| Compound | Case | Functional | Zero-point energy [eV] |
|---|---|---|---|
| gaseous Mg(SiMe3)2⁻ | doublet, anion of: bis(trimethylsilyl)magnesium | ωB97X-D3(BJ) | 6.028 |
| gaseous TeMePh | name: methyl(phenyl)tellurium | ωB97X-D3(BJ) | 3.498 |
| gaseous As(SMe)3 | name: tris(methanethiolato)arsine | ωB97X-D3(BJ) | 3.244 |
| gaseous BMe2(OPh)⁺ | doublet, cation of: dimethyl(phenoxy)borane | ωB97X-D3(BJ) | 4.706 |
| gaseous VH(OEt)3⁺ | triplet, rearranged, cation of: triethoxohydridovanadium | ωB97X-D3(BJ) | 6.105 |
| gaseous V(SMe)4⁺ | singlet, cation of: tetrakis(methanethiolato)vanadium | ωB97X-D3(BJ) | 4.325 |
| gaseous SbMe2(NEt2)⁺ | doublet, cation of: (diethylamido)dimethylantimony | ωB97X-D3(BJ) | 5.798 |